DFT results

Cs3Ru2O8 (cesium ruthenium oxide) (space group R-3m, No. 166), j: 0.2, double counting: following, kelvin: 600 | PBEsol+DMFT at 600 K with J = 0.2 eV, paramagnetic | paramagnet's gap by DMFT: 0.0 eV | paramagnet's largest lasting local moment along one axis by DMFT: 0.7 μB | largest instantaneous local moment along one axis by DMFT: 1.66 μB